{"formula": "BaPbS2", "sg": "P21/c", "xc": "r2SCAN meta-GGA", "crystal density [g/cm^3]": 5.435, "average nearest-neighbor distance [Å]": 2.854, "a-axis length [Å]": 6.266, "b [Å]": 12.64, "length of lattice vector c [Å]": 6.306, "β angle of the conventional unit cell [deg]": 91.26}
{"formula": "SnZn3O4", "sg": "Cm", "xc": "r2SCAN meta-GGA", "crystal density [g/cm^3]": 5.927, "average nearest-neighbor distance [Å]": 1.988, "a-axis length [Å]": 22.55, "b [Å]": 3.276, "length of lattice vector c [Å]": 5.818, "β angle of the conventional unit cell [deg]": 99.01}
{"formula": "Na3LiNb4O12", "sg": "C2", "xc": "r2SCAN meta-GGA", "crystal density [g/cm^3]": 3.938, "average nearest-neighbor distance [Å]": 1.973, "a-axis length [Å]": 5.555, "b [Å]": 9.019, "length of lattice vector c [Å]": 10.77, "β angle of the conventional unit cell [deg]": 90.91}
{"formula": "TiCo6Si3Ge3", "sg": "P3m1", "xc": "DFT (PBEsol)", "crystal density [g/cm^3]": 7.538, "average nearest-neighbor distance [Å]": 2.373, "a-axis length [Å]": 4.881, "length of lattice vector c [Å]": 7.512, "average distance from Ge to its 6 nearest neighbors [Å]": 2.408, "average distance from Si to its 6 nearest neighbors [Å]": 2.400}
{"formula": "zinc-blende GaAs", "sg": "F-43m", "xc": "DFT-LDA", "remark": "doubtful", "crystal density [g/cm^3]": 5.438, "measured": "density = 5.32 g/cm³ (semi-insulating)"}
{"formula": "TaNbP2O10", "sg": "P4mm", "xc": "DFT (PBEsol)", "crystal density [g/cm^3]": 4.919, "average nearest-neighbor distance [Å]": 1.612, "a-axis length [Å]": 6.459, "length of lattice vector c [Å]": 4.012, "average distance from Ta to its 6 nearest neighbors [Å]": 1.989, "average distance from Nb to its 6 nearest neighbors [Å]": 1.989}
{"formula": "Hf2InN3", "sg": "Immm", "xc": "DFT (PBEsol)", "crystal density [g/cm^3]": 11.98, "average nearest-neighbor distance [Å]": 2.261, "a-axis length [Å]": 3.193, "b [Å]": 4.531, "length of lattice vector c [Å]": 9.845, "average distance from Hf to its 6 nearest neighbors [Å]": 2.273}
{"formula": "Ti4Ge2Ni5Si", "sg": "C2", "xc": "DFT (PBEsol)", "crystal density [g/cm^3]": 6.952, "average nearest-neighbor distance [Å]": 2.425, "a-axis length [Å]": 8.999, "b [Å]": 7.734, "length of lattice vector c [Å]": 4.539, "β angle of the conventional unit cell [deg]": 95.46}